Computed values

* alpha-B, -1.6% uniaxial strain parallel to [11-20]: HSE average Poisson strain 0.209 %
* Nb2Mo5 (#139), +0.8% uniaxial strain parallel to [110]: r²SCAN average Poisson strain -0.267 %
* Hf4C2AsS (#187), -1% uniaxial strain parallel to [0001]: r²SCAN average Poisson strain 0.287 %
* Ag7Ga2 (#164), +1% uniaxial strain parallel to [0001]: r²SCAN average Poisson strain -0.316 %
* CoAl3 (#194), +2.25% uniaxial strain parallel to [0001]: r²SCAN average Poisson strain -0.228 %
* Bi4Se3Te3 (#160), +2.4% uniaxial strain parallel to [11-20]: HSE06+D3 average Poisson strain -0.788 %
* Co2Ga3 (#164), +2% uniaxial strain parallel to [0001]: r²SCAN average Poisson strain -0.441 %
* Ti2CuAl2 (#160), +1% uniaxial strain parallel to [0001]: r²SCAN average Poisson strain -0.224 %
* KNiO6I (P312), +1.2% uniaxial strain along [0001]: HSE average Poisson strain -0.092 %
* NbS2 (#194), -2% uniaxial strain parallel to [11-20]: r²SCAN+D3(BJ) average Poisson strain 0.414 %
* Nb5WCo4 (#123), -0.75% uniaxial strain parallel to [001]: r²SCAN average Poisson strain 0.212 %
* La2Ni3ZnSb4 (#115), -1% uniaxial strain parallel to [110]: GGA-PBEsol average Poisson strain 0.367 %
* Ni3Sn-type Ti3In, -1% uniaxial strain parallel to [1-100]: r²SCAN average Poisson strain 0.317 %
* RuCo2Ni2Si10 (#160), -1.2% uniaxial strain parallel to [0001]: r²SCAN average Poisson strain 0.427 %
* HfCrN (P4/nmm), +1% uniaxial strain along [001]: r²SCAN average Poisson strain -0.195 %
* SrPbZn2O2S2 (#156), +1.2% uniaxial strain parallel to [11-20]: r²SCAN+rVV10 average Poisson strain -0.402 %
* SnTe2 (P63mc), -3% uniaxial strain along [0001]: r²SCAN+D3(BJ) average Poisson strain 0.714 %
* Fe6SnSi (#123), +3.6% uniaxial strain parallel to [110]: GGA-PBEsol average Poisson strain -1.584 %
* ZnGa2SnO6 (#146), +1% uniaxial strain parallel to [11-20]: HSE average Poisson strain -0.318 %
* NbCo2NiSi5 (P3m1), +1.5% uniaxial strain along [1-100]: r²SCAN average Poisson strain -0.427 %
* stannite Cu2CdGeSe4, +1.2% uniaxial strain parallel to [110]: r²SCAN average Poisson strain -0.395 %
* HfSn4Se10 (#164), -4.5% uniaxial strain parallel to [1-100]: HSE06+D3 average Poisson strain 1.145 %
* BaPtCdGa2 (#119), -0.75% uniaxial strain parallel to [110]: r²SCAN average Poisson strain 0.325 %
* Sc2CrNi9 (#123), +1% uniaxial strain parallel to [001]: GGA-PBEsol average Poisson strain -0.335 %
* ScPdSn (#189), +2% uniaxial strain parallel to [0001]: r²SCAN average Poisson strain -0.698 %
* Ca2Ir3As4 (#99), +0.75% uniaxial strain parallel to [001]: r²SCAN average Poisson strain -0.206 %
* Zr2RuGe2 (#127), +0.5% uniaxial strain parallel to [110]: r²SCAN average Poisson strain -0.132 %
* BaAuP (#187), +1% uniaxial strain parallel to [0001]: r²SCAN average Poisson strain -0.202 %
* CaCoRuGe2 (I-4m2), +1.6% uniaxial strain along [001]: r²SCAN average Poisson strain -0.421 %
* WZ AlAs, -1% uniaxial strain parallel to [0001]: GGA-PBEsol average Poisson strain 0.208 %
* CuAl2-type Cr2B, +2% uniaxial strain parallel to [001]: r²SCAN average Poisson strain -0.547 %
* R-phase NiTi (#147), +0.5% uniaxial strain parallel to [0001]: r²SCAN average Poisson strain -0.187 %